First-principles data

Task: estimate the RPBE//rev-vdW-DF2 result for the bond scission of adsorbed CH3C(CH3)OH that gives CH3C(CH3)O* and H* on nickel (111).
Answer: activation energy (Ea) relative to the adsorbed reactant state 0.72 eV